HfPt2Cu (I4/mmm) was studied in PET-MAD-S 1.6 (machine-learned potential) (remark: without LO-TO splitting), where its highest optical phonon frequency at Γ equals 172 cm^-1.